Within DFT-HSE06, a neutral sulfur vacancy (site 1 of 3) in TiSnS₃Se in P3m1 (cell size N_atoms = 24) is found to have a calculated energy gap between occupied and unoccupied states of 0.000 eV, a net spin magnetization integrated over the cell of 2 μB and a largest atomic spin magnetic moment of 0.635 μB.
Within HSE06@PBE, B substituting for C in LiC in Immm (1 in 16) is found to have a calculated energy gap between occupied and unoccupied states of 2.026 eV, a net spin magnetization integrated over the cell of 1 μB and a largest atomic spin magnetic moment of 0.136 μB.
The neutral germanium self-interstitial in Mg₂TiGeO₆ in R3 (cell size N_atoms = 40) was studied in HSE03, where its calculated energy gap between occupied and unoccupied states equals 2.583 eV.
Within DFT-PBE, a neutral calcium vacancy in calcium silver arsenide CaAgAs in P31m (cell size N_atoms = 27) is found to have a calculated energy gap between occupied and unoccupied states of 0.000 eV.